r2SCAN meta-GGA run on monoclinic PdAg8Au3 in P2/m finished: density of states at the Fermi energy including spin-orbit interaction = 0.25 per eV per atom
r2SCAN meta-GGA run on Nb6GaSn in Amm2 finished: density of states at the Fermi energy including spin-orbit interaction = 0.56 per eV per atom
r2SCAN meta-GGA run on cubic IrCu7 in Fm-3m finished: density of states at the Fermi energy including spin-orbit interaction = 0.43 per eV per atom, SOC-corrected cohesive energy = 4.18 eV per atom
r2SCAN meta-GGA run on rhombohedral Mg2HfNi9 in R-3m finished: density of states at the Fermi energy including spin-orbit interaction = 0.73 per eV per atom, SOC-corrected cohesive energy = 4.43 eV per atom
r2SCAN meta-GGA run on orthorhombic Ba3Pt2Au in Cmmm finished: density of states at the Fermi energy including spin-orbit interaction = 0.34 per eV per atom
r2SCAN meta-GGA run on hexagonal Ir6Ga3Sn2B2 in P-62m finished: density of states at the Fermi energy including spin-orbit interaction = 0.26 per eV per atom
r2SCAN meta-GGA run on TiV2Au in Ama2 finished: density of states at the Fermi energy including spin-orbit interaction = 0.84 per eV per atom
r2SCAN meta-GGA run on tetragonal Ba2AuGa7 in P-4m2 finished: density of states at the Fermi energy including spin-orbit interaction = 0.35 per eV per atom
r2SCAN meta-GGA run on tetragonal VW3Cr4 in P4/mmm finished: density of states at the Fermi energy including spin-orbit interaction = 0.34 per eV per atom, SOC-corrected cohesive energy = 5.07 eV per atom
r2SCAN meta-GGA run on LaPt3Si in I4mm finished: density of states at the Fermi energy including spin-orbit interaction = 0.59 per eV per atom, SOC-corrected cohesive energy = 5.92 eV per atom
r2SCAN meta-GGA run on Pt5ZnTe in P4/mmm finished: density of states at the Fermi energy including spin-orbit interaction = 0.22 per eV per atom
r2SCAN meta-GGA run on tetragonal AuGaAl in P4/nmm finished: density of states at the Fermi energy including spin-orbit interaction = 0.30 per eV per atom
r2SCAN meta-GGA run on La4CeTh3N8 in R-3m finished: density of states at the Fermi energy including spin-orbit interaction = 0.40 per eV per atom
r2SCAN meta-GGA run on monoclinic MoFePt4 in C2/m finished: density of states at the Fermi energy including spin-orbit interaction = 0.57 per eV per atom
r2SCAN meta-GGA run on monoclinic Ca2Pd3Bi2 in C2/m finished: density of states at the Fermi energy including spin-orbit interaction = 0.45 per eV per atom
r2SCAN meta-GGA run on orthorhombic BaIrO2 in Cmcm finished: density of states at the Fermi energy including spin-orbit interaction = 0.35 per eV per atom